When MgZn2S3 (space group Imm2) is calculated with DFT-r2SCAN, the elastic tensor component C11 is 120 GPa, the elastic tensor component C12 is 34.4 GPa, the elastic tensor component C13 is 58.5 GPa, the elastic tensor component C22 is 119 GPa, the elastic tensor component C23 is 61.0 GPa and the elastic tensor component C33 is 95.5 GPa.